Relaxed structures from a DFT study of S on O's site next to a vacancy of Ga in Ga2O3 (C2/m); on the Ga site with 4 O at a mean 1.84 Å and the O site with 3 Ga at a mean 1.87 Å

They can include metastable forms, forms that only their symmetry keeps from distorting, and reference structures, such as a clean host or a free molecule. Many lattices were held, and may come from another functional. Learned potentials proposed many of the starting structures, and made any amorphous part.

A supercell with the defect (67 Ga, 101 O and 1 S atoms, net moment 1 μB), relaxed in HSE06:
169
Lattice="-3.3507 -4.5598 -11.2842 -1.3888 -12.1593 5.641 -10.8679 6.0797 -5.6454" pbc="T T T"
Ga -13.536 1.509 -15.263
O -13.069 -4.56 -13.499
O -13.065 -1.517 -13.501
O -13.086 1.488 -13.492
Ga -10.181 -2.992 -12.955
Ga -10.383 0.046 -13.03
O -9.193 -4.516 -12.653
O -9.263 -1.414 -12.686
Ga -13.377 -6.076 -12.342
Ga -13.393 -3.033 -12.338
Ga -13.466 -0.011 -12.309
O -11.497 -6.074 -11.663
O -5.397 -4.544 -11.658
O -11.517 -3.045 -11.651
O -11.591 -0.056 -11.633
O -13.506 -7.657 -10.851
O -7.444 -6.071 -10.913
O -13.559 -4.58 -10.923
O -7.458 -3.01 -10.922
O -13.597 -1.549 -10.917
Ga -11.613 -7.519 -10.284
Ga -5.559 -6.081 -10.229
Ga -11.677 -4.544 -10.215
Ga -5.553 -3.035 -10.246
Ga -11.69 -1.512 -10.242
Ga -11.736 1.546 -10.243
O -9.762 1.503 -10.097
O -9.754 -7.606 -9.885
O -3.644 -6.091 -9.922
O -9.765 -4.568 -9.905
O -9.77 -1.528 -9.923
Ga -8.798 0.002 -9.655
Ga -8.785 -9.142 -9.617
Ga -8.76 -6.074 -9.589
Ga -8.787 -3.043 -9.608
O -12.096 -12.245 -9.18
O -5.895 -7.612 -9.083
O -12.006 -6.091 -9.081
O -5.879 -4.549 -9.086
O -12.025 -3.03 -9.075
O -5.887 -1.519 -9.079
O -12.015 0.009 -9.082
O -12.048 3.041 -9.035
O -11.816 -9.403 -8.81
O -8.247 -9.136 -7.869
O -8.202 -6.034 -7.853
O -8.343 0.001 -7.882
O -8.411 -12.101 -7.837
O -8.317 -3.034 -7.841
S -11.266 -9.874 -7.388
Ga -5.442 -13.691 -7.301
Ga -5.345 -10.656 -7.321
Ga -5.466 -7.613 -7.305
Ga -11.519 -6.152 -7.285
Ga -5.446 -4.552 -7.302
Ga -11.555 -3.053 -7.299
Ga -5.417 -1.527 -7.299
Ga -11.57 -0.006 -7.31
Ga -11.567 3.04 -7.287
O -4.411 -12.196 -7.002
O -4.433 -9.11 -7.018
O -10.45 -7.511 -6.986
O -4.488 -6.092 -7.016
O -10.569 -4.558 -7.024
O -4.434 -3.046 -7.014
O -10.58 -1.521 -7.013
O -10.581 1.513 -7.035
O -10.579 4.563 -6.997
Ga -8.727 -13.642 -6.68
Ga -8.452 -10.596 -6.678
Ga -8.669 -7.569 -6.722
Ga -8.67 -4.558 -6.678
Ga -2.497 -3.053 -6.693
Ga -8.667 -1.517 -6.697
Ga -8.675 1.513 -6.728
O -6.793 -13.658 -6.017
O -6.675 -10.664 -6.004
O -6.792 -7.619 -6
O -12.899 -6.072 -6.008
O -6.763 -4.535 -5.982
O -6.772 -1.51 -6.014
O -6.776 1.514 -6.034
O -13.004 -9.153 -5.9
O -8.833 -12.118 -5.311
O -8.795 -9.189 -5.305
O -2.769 -4.612 -5.264
O -8.825 -3.029 -5.264
O -2.724 -1.485 -5.275
O -8.827 -0.004 -5.298
O -8.846 3.016 -5.331
O -8.794 -6.03 -5.239
Ga -6.91 -12.176 -4.586
Ga -6.92 -9.11 -4.578
Ga -13.061 -7.631 -4.629
Ga -6.951 -6.064 -4.578
Ga -6.942 -3.04 -4.588
Ga -6.939 -0.015 -4.606
Ga -6.947 2.978 -4.641
O -5.027 -15.199 -4.282
O -5.003 -12.174 -4.274
O -5.021 -9.129 -4.259
O -11.153 -4.557 -4.251
O -11.144 -1.532 -4.252
O -5.036 0.005 -4.265
O -11.151 1.513 -4.281
O -11.156 -7.595 -4.239
O -5.055 -6.094 -4.243
O -5.04 -3.027 -4.245
Ga -10.192 -9.133 -4.067
Ga -4.03 -13.692 -3.961
Ga -4.027 -10.648 -3.975
Ga -4.047 -7.603 -3.968
Ga -10.163 -6.08 -3.983
Ga -4.078 -4.562 -3.964
Ga -10.154 -3.05 -3.957
Ga -4.037 -1.512 -3.978
Ga -10.159 -0.004 -3.997
Ga -10.16 3.035 -3.996
O -7.255 -10.65 -3.449
O -7.293 -7.605 -3.438
O -7.275 -4.546 -3.397
O -7.288 -1.515 -3.435
O -7.293 1.502 -3.448
O -9.74 -9.147 -2.274
O -3.579 -13.69 -2.2
O -3.58 -10.643 -2.202
O -3.592 -7.596 -2.194
O -9.708 -6.073 -2.193
O -3.611 -4.556 -2.191
O -9.693 -3.061 -2.172
O -3.611 -1.502 -2.194
O -3.627 1.565 -2.197
Ga -6.806 -10.647 -1.673
Ga -6.805 -7.604 -1.682
Ga -6.796 -1.489 -1.676
Ga -6.821 -4.548 -1.628
O -5.826 -12.162 -1.38
O -5.83 -9.123 -1.377
O -11.969 -4.565 -1.362
O -5.847 -6.078 -1.347
O -5.845 -3.022 -1.338
Ga -10.062 -7.632 -1.109
Ga -3.907 -12.172 -1.04
Ga -3.916 -9.129 -1.043
Ga -3.926 -6.078 -1.036
Ga -10.067 -4.574 -1.012
Ga -3.926 -3.029 -1.04
Ga -3.932 0.024 -1.045
O -2.03 -9.116 -0.357
O -8.173 -7.623 -0.418
O -2.034 -6.082 -0.359
O -2.046 -3.04 -0.353
O -8.135 -4.562 -0.263
O -4.089 -10.629 0.367
O -4.084 -7.603 0.372
O -10.207 -6.058 0.384
O -4.096 -4.573 0.374
Ga -2.193 -10.659 1.043
Ga -2.186 -7.616 1.045
Ga -8.32 -6.183 0.973
Ga -2.2 -4.568 1.051
O -6.424 -9.127 1.356
O -6.423 -6.11 1.376
Ga -5.429 -7.62 1.648
Ga -5.428 -10.641 1.657
O -2.545 -12.17 2.202
O -2.549 -9.125 2.212
O -2.518 -6.1 2.212
Ga -2.09 -12.164 3.969
